First-principles data

hexagonal AcNi2 (11-20) surface (P6/mmm, no. 191), NSP calculation by GGA-PBE => surface energy σ 1.14 J m⁻²
silicon dimer functionalized with H2N– (left) and –NH2 (right) at a strain of −1% by GGA-PBE => combined strain and steric hindrance energy 0.11 eV per dimer